First-principles data

Compound	Symmetry	Case	Functional	Remark	Result
Ge2SbSe3	P-1	As atom occupying a Ge lattice site (As_Ge) (3-fold site), site fraction 1/12	HSE06	-	electronic density of states near the Fermi level (within about 0.4 eV) 0.165 states/eV per atom
NbMoS2Se2	Pm	-	HSE06	-	electronic density of states near the Fermi level (within about 0.4 eV) 0.261 states/eV per atom
PtBiSe	P2_13	Pb atom occupying a Bi lattice site (Pb_Bi), site fraction 1/8	r2SCAN+SOC	-	electronic density of states near the Fermi level (within about 0.4 eV) 0.427 states/eV per atom
Si5C3	P3m1	neutral interstitial Li atom (Li_i), 32-atom simulation cell	GFN1-xTB (tight binding)	-	electronic density of states near the Fermi level (within about 0.4 eV) 0.111 states/eV per atom
Nb6InGa	Pm-3	-	HSE06	-	electronic density of states near the Fermi level (within about 0.4 eV) 0.924 states/eV per atom
HfTaFe4	F-43m	neutral Ta-on-Fe antisite defect (Ta_Fe), 24-atom simulation cell	PBEsol	-	electronic density of states near the Fermi level (within about 0.4 eV) 1.134 states/eV per atom; spin polarization near E_F -14.37 %; net spin magnetisation per cell 18.55 μB; maximum spin magnetic moment on a single atom 1.507 μB
CrPd3	Pm-3m	-	HSE06	-	electronic density of states near the Fermi level (within about 0.4 eV) 0.870 states/eV per atom; spin polarization near E_F 56.91 %; maximum spin magnetic moment on a single atom 3.631 μB
Nb5CrCN5	Pm	Bi atom occupying a Nb lattice site (Bi_Nb) (site 5 of 5), site fraction 1/10	r2SCAN	not the ground state	electronic density of states near the Fermi level (within about 0.4 eV) 0.335 states/eV per atom; spin polarization near E_F 6.30 %; net spin magnetisation per cell 6.118 μB; maximum spin magnetic moment on a single atom 2.801 μB